Q: What does rev-vdW-DF2//r²SCAN+rVV10 give for the reaction SiH4(g) → SiH3* + H* (dissociative adsorption) at the two atoms of one dimer (bare Si and bare Si) on clean Si(001)-2×1, strained by −3.0% in its plane (2.22 nm² cell) (remark: r2SCAN+rVV10 missed its lab check on barriers)?
A: The activation barrier relative to the adsorbed state is 0.38 eV, the E<sub>TS</sub> − E(separated reactants) is 0.01 eV and the reverse barrier is 1.99 eV.

Q: What does rev-vdW-DF2//r²SCAN+rVV10 give for the reaction Br* + H* → HBr(g) (recombinative desorption) at two neighbouring rebonded atoms at a step's foot (Ge-Br and Ge-H) on (001)-oriented silicon with an otherwise bare 2×1 surface and rebonded SB step edges (4.73 nm² cell) (remark: r2SCAN+rVV10 missed its lab check on barriers; a structure isn't fully relaxed; no saddle was found; the steps were kept buckled, though a level form with spins is lower in some methods)?
A: The E<sub>a</sub> is 1.97 eV.

Q: What does optB88-vdW//r²SCAN+rVV10 give for the reaction O-H* + Mo(PhEt)2 → O-Mo(PhEt)(PhEt·H)* (Mo(PhEt)2 = bis(ethylbenzene)molybdenum) on a-Al<sub>2</sub>O<sub>3</sub> (7.2 OH/nm²) (2.22 nm² cell) (remark: r2SCAN+rVV10 missed its lab check on barriers; a lower path may exist; one patch of a glass that a learned potential made; other bonds change too; the slab has a lower form)?
A: The activation energy from the adsorbed state is 1.35 eV and the energy of the transition state with respect to the separated reactants is 0.03 eV.

Q: What does HSE06-D3(BJ)//r²SCAN+rVV10 give for the etch step (*O)3Zr(OH) + HCl(g) → (*O)3ZrCl + H2O(g) (HCl replacing OH; Zr in place of the reacting Si atom) on α-cristobalite SiO<sub>2</sub>(101) surface with 4.9 single silanols/nm² (1.63 nm² cell) (remark: r2SCAN+rVV10 missed its lab check on barriers; a higher saddle may lie on the way; the saddle covers only a later part of the step; the saddle may be that of another motion)?
A: The forward barrier from the starting geometry of the path is 0.29 eV, the energy of the transition state with respect to the infinitely separated reactants is -0.96 eV and the max(E<sub>later</sub> − E<sub>earlier</sub>) over all pairs of states on the reaction pathway, desorption included is 0.78 eV.